Calculated properties

Formula & Symmetry & Theory & Excess of the states just below the Fermi level over those just above [%] & Density of states on the side that has fewer [per eV per atom] \\
\hline
GeS₃Y₄ & R3̄m & GGA-PBEsol & -0.70 & 0.39 \\
Bi₅Hg₂In & Cm & r2SCAN+rVV10 & 6 & 0.42 \\